Simulation summary

[EV93] Mg3Cd2S5 (R3m, rhombohedral): calculated electronic band gap = 2.3 eV
[SevenNet-0 (machine-learned potential)] Ca2MgNi4Ga3 (P-4m2, tetragonal) (remark: without LO-TO splitting): highest-frequency Γ mode without LO–TO splitting = 293 cm^-1